DFT results

amorphous In2O3, nearest metal to an H on metal at an O vacancy holding two H (charge +2)
functional: HSE06 ΔSCF on r²SCAN geometries
remark: not checked against measurements; a learned potential made the glass
1σ spread of the In 3d core-level binding-energy shift over 7 sites where that atom is In: 0.20 eV

amorphous In-Zn oxide (In:Zn = 1:1), metal with a share of the trapped electrons at interstitial H (charge -1; with two electrons trapped on metals)
functional: LAK ΔSCF on r²SCAN geometries
remark: not checked against measurements; a learned potential made the glass; most sites may ionize in a larger cell; some sites aren't minima in HSE06; most sites include a lasting rearrangement of the glass; most sites are probably less stable than at charge +1
1σ spread of the In 3d core-level binding-energy shift over 38 sites where that atom is In: 0.28 eV